Simulation summary

Task: estimate the harmonic transition-state theory on RPBE//rev-vdW-DF2 result for Al(CH$_{3}$)* → Al* + CH$_{3}$* on Rh(111).
Answer: lg(k$_{fwd}$/s⁻¹) at 200 °C -2.6, lg(k$_{fwd}$/s⁻¹) at 300 °C -0.1, lg(k$_{fwd}$/s⁻¹) at 400 °C 1.6 and log10 of the reverse reaction rate per site in s⁻¹ at unit coverages and 300 °C 10.4

Task: estimate the LDA on r²SCAN+rVV10 geometries result for substitutional scandium at the Hf site in the 180° polarization domain wall lying on (100) in Pca2_1 Hf$_{0.5}$Zr$_{0.5}$O$_{2}$ (with the tetragonal pattern reversed and the polar layers in register, cations ordered in planes that alternate along c, charge -1, defect at (0, 0, 0) of the non-polar parent's cell, one defect per 51 Å² of wall, wall moving with oxygen crossing the cation plane) (remark: not checked against measurements).
Answer: E$_{b}$ of the pristine domain wall (same wall area) 0.138 eV

Q: What does ωB97X-D3(BJ) give for the silylation channel of the gas-phase Nb(CH$_{3}$O)$_{5}$ + SiH$_{4}$ reaction leading to Nb(CH$_{3}$O)$_{4}$(SiH$_{3}$) + CH$_{3}$OH?
A: The length of the reacting Nb–O bond in the first reactant is 1.90 Å, the Nb–O Mayer bond order in the first reactant (reacting bond) is 0.96, the first reactant's Hirshfeld charge on niobium is 1.00 e, the bond distance d(H–Si) (reactant 2, reacting bond) is 1.48 Å and the Mayer bond order (MBO) of the reactive H–Si bond in the second reactant is 0.96.

Q: What does B3LYP-D4/C-PCM give for the intermediate in the aqueous oxidation of the Si-Ge bond of SiH(GeH3)(SiH3)-GeH3 (a cluster model of SiGe) by HO2⁻ (3 further explicit waters, etchant at 1 mol/L, multistep oxidation; at this point: adduct)?
A: The r(Si–Ge_leaving) is 2.406 Å, the Si–O distance to the incoming group is 1.881 Å and the angle subtended at the central atom by the added group and the leaving group is 87 deg.

Q: What does r²SCAN+rVV10//rev-vdW-DF2 give for SiH2I2 adsorbed on Si-terminated PtSi(011) (axes b < a < c) precovered with 3.8 CH2CHCH2 per nm² (slab cell with a surface area of 1.58 nm²) (remark: the same calculation in rev-vdW-DF2 missed its lab check on clean surfaces)?
A: The adsorption energy E$_{ads}$ (negative = bound) is -0.58 eV.

Q: What does optB86b-vdW give for the SnSe$_{2}$/In$_{2}$S$_{3}$ heterobilayer with polar α-In$_{2}$Se$_{3}$-type In$_{2}$S$_{3}$ (1×1 on 1×1 unit cells, mismatch taken up by the polar layer, its dipole directed away from SnSe$_{2}$, which is on the side with sixfold coordination) (remark: not checked against measurements)?
A: The E$_{b}$ is 20.55 meV/Å^2, the perpendicular distance between facing atomic planes of neighbouring layers is 2.910 Å and the ΔV (vacuum above minus vacuum below) is -1.365 V.

Task: estimate the PBE0-D3(BJ) result for the gas-phase reaction TiCp(OH)3 → TiCp(OH)2 + OH (remark: not checked against measurements).
Answer: bond dissociation enthalpy at 298 K 376.0 kJ mol⁻¹ and reaction entropy ΔS$_{r}$ (298 K, 1 bar) 156 J/(mol K)

Task: estimate the PBEsol + defect scattering theory result for interstitial C in Zr2Si (I4/mcm) (remark: not checked against measurements).
Answer: direction-averaged residual resistivity per atomic percent in the dilute limit 34.1 μΩ cm per at.%

Task: estimate the ωB97M-V/SMD//B3LYP-D4 result for the third intermediate in the aqueous cleavage of the Ti-N bond of Ti(OOH)(OH)2-NHTi(OH)3 (a cluster model of titanium nitride in peroxide) by HO2⁻ (keeping its O-O bond) (3 further explicit waters, etchant at 1 mol/L, a path on which the metal first binds the new group; at this point: with the bond whole and a new group other than water on the metal).
Answer: Wiberg bond order between the central Ti and the leaving N 0.43, central Ti atomic charge (IAO) 1.42 e and charge of the departing N atom in the intrinsic atomic orbital basis -0.95 e

Q: What does RPBE//rev-vdW-DF2 give for the reaction RhCl* + H* → Rh* + HCl* on Al/Rh-terminated RhAl(110) (remark: this method puts whole depositions too far uphill)?
A: The ΔE of reaction with adsorbates at infinite separation is 1.10 eV.

Task: estimate the hybrid DFT (HSE06) result for an O vacancy near the interface of Si4O5N2 on Si(001) (4.8 Å into the amorphous Si4O5N2 from interface 2, at a site bonded to 2 Si) (remark: one site in one model).
Answer: net spin magnetic moment in charge state +2 0.00 μ_B and shortest distance between Si atoms on opposite sides of the vacancy, charge state +2 5.08 Å

Task: estimate the DFT (r2SCAN) result for the Ti interstitial in β-trisilicon tetranitride (μ$_{tot}$(q = 0) = 2 μB, μ$_{tot}$(q = -1) = 1 μB, q = -1 in a metastable atomic configuration) (remark: one charge is never the lowest (negative U); such barriers missed their lab check, and real ones can be far lower).
Answer: electron capture barrier E$_{b}$ (classical, CCD, initial charge state q = 0) 0.02 eV and Marcus barrier for electron capture in charge state 0 0.02 eV

Q: What does LC-ωPBE-D3(BJ)/SMD//B3LYP-D4 with no outer waters give for the aqueous conversion of [Fe(C3H7NO2)(OH)(H2O)4]²⁺ (octahedral, sextet, ligand bound by 1 carboxyl O, protonated at amine N) to [Fe(C3H7NO2)(OH)(H2O)3]²⁺ (octahedral, sextet, ligand bound by 2 carboxyl O, protonated at amine N) (balanced by liquid water; ligand, in any protonation state: β-alaninate) (remark: not checked against measurements)?
A: The standard Gibbs free energy change at 25 °C is -3.9 kJ mol⁻¹.

Task: estimate the binary-encounter-Bethe (BEB) theory on Hartree-Fock orbitals with an ωB97M-V threshold result for gaseous Ge(vinyl) (name: vinylgermanium) (remark: not checked against measurements).
Answer: total cross section for ionization by electron impact at 8 eV 0.307 Å², total cross section for ionization by electron impact at 10 eV 0.865 Å², total cross section for ionization by electron impact at 12 eV 1.80 Å², total cross section for ionization by electron impact at 15 eV 3.12 Å², total cross section for ionization by electron impact at 20 eV 5.07 Å² and total cross section for ionization by electron impact at 30 eV 7.55 Å²

Task: estimate the scalar-relativistic r²SCAN result for an isolated pair of neutral C and Pd atoms (lowest electronic state found).
Answer: energy difference ΔE between the second-lowest and lowest electronic configurations found at a separation of 0.2 Å 0.28 eV, energy difference ΔE between the second-lowest and lowest electronic configurations found at a separation of 0.25 Å 0.32 eV, energy difference ΔE between the second-lowest and lowest electronic configurations found at a separation of 0.3 Å 0.04 eV, energy difference ΔE between the second-lowest and lowest electronic configurations found at a separation of 0.35 Å 0.53 eV, energy difference ΔE between the second-lowest and lowest electronic configurations found at a separation of 0.4 Å 0.98 eV and energy difference ΔE between the second-lowest and lowest electronic configurations found at a separation of 0.5 Å 0.76 eV

Task: estimate the DFT-PBEsol result for the band of the wag of NH2 bonded to Al (one mode per cell) at the reacting site after the step N-H* + Hf(NMe2)4 → N-Hf(NMe2)3* + HNMe2 on (NH$_{2}$ + H)/AlN(10$\bar{1}$0) at full coverage (one NH$_{2}$ atop each surface Al, one H atop each surface N) (0.9 nm² per periodic cell) (remark: not checked against measurements; the product may have lower forms; less sure, as it couples to atoms that were held).
Answer: absolute IR intensity A per cell (E-field perpendicular to the surface) 1.2 km/mol

Q: What does DFT (LDA) give for zinc blende GaN co-doped with 8.33% Ca and 8.33% Si on the cation sites (unstressed, disorder represented by a single Ga$_{40}$Ca$_{4}$Si$_{4}$N$_{48}$ quasirandom cell) (remark: not checked against measurements)?
A: The lattice parameter a is 4.485 Å.

Task: estimate the r²SCAN+rVV10 result for bis(2,4-dimethylpentadienyl)ruthenium adsorbed on a full inhibitor layer of acetylacetone (enol) (bound by Hacac → C5H7O2* + ½ H2; 2.5 per nm²), less one molecule per cell, on bare Ru(0001) surface (in-plane cell area 1.57 nm²) (remark: not checked against measurements).
Answer: adsorption energy for molecular (undissociated) adsorption, negative if favorable -1.09 eV

Q: What does HSE06 on r²SCAN geometries give for an O atom (bonded to 1 In, 1 Ga and 1 Zn at 1.83 to 2.07 Å) in amorphous In-Ga-Zn oxide (In:Ga:Zn = 3:1:2) (defect-free, quenched sample 1) (remark: such values missed their lab check; a learned potential made the glass)?
A: The C_Q(¹⁷O) is 5.17 MHz.

Task: estimate the LAK on r²SCAN geometries result for an O atom (bonded to 1 In and 2 Ga; 2.92 Å from the defect) at an O vacancy (charge 0; the missing O was bonded to 3 Ga; nearest metals Ga at 1.5 Å, Ga at 1.7 Å, Ga at 2.5 Å, In at 3.0 Å and Ga at 3.3 Å) in In-Ga-O in the amorphous phase (In:Ga at. ratio 1:1) (remark: such values missed their lab check; a learned potential made the glass).
Answer: C_Q(¹⁷O) 5.76 MHz

Q: What does ωB97X-D3(BJ) give for the product complex of the gas-phase reaction CoCp2 + Si(OH)4 → Co(OSi(OH)3)Cp + CpH (doublet; second reactant: a molecular model of a silanol, in a model with no Si-H; surface modeled: silica)?
A: The distance between the H and C atoms that become bonded in the reaction is 1.10 Å and the Mayer bond order of the H–C bond formed in the reaction is 0.92.

Task: estimate the DFT (r2SCAN) result for an O atom (bonded to 1 In, 1 Ga and 2 Zn; 2.65 Å from the defect) at an O vacancy holding one H (charge -1; as H on metal; the missing O was bonded to 1 In, 1 Ga and 2 Zn; nearest metals In at 1.7 Å, In at 2.1 Å, Zn at 2.2 Å, Ga at 2.7 Å and Zn at 3.2 Å) in amorphous mixed oxide of indium, gallium and zinc in the atomic proportions 1:1:2 (remark: such values missed their lab check; a learned potential made the glass; metals trap two of the electrons, and in HSE06 such forms are almost never as stable as charge +1; includes a lasting rearrangement of the glass).
Answer: C_Q(¹⁷O) 3.23 MHz and η$_{Q}$ 0.43

Task: estimate the r²SCAN+rVV10 result for HfCp(NMe2)3 adsorbed on bare amorphous InGaZnO4 (molecularly adsorbed at 0.86 per nm²) (remark: not checked against measurements; one small patch, and a learned potential made the glass).
Answer: adsorption energy (negative if bound) -3.61 eV

Q: What does PBE0-D3(BJ)/SMD//B3LYP-D4 with no outer waters give for the aqueous equilibrium [Mn(NH3)4(H2O)2]²⁺ + NH3 ⇌ [Mn(NH3)5(H2O)]²⁺ + H2O (remark: the same calculation in ωB97M-V/SMD missed its lab check; the method's mean absolute error on like measurements is 8.8 log units)?
A: The base-10 logarithm of the binding constant K at 25 °C is 2.8.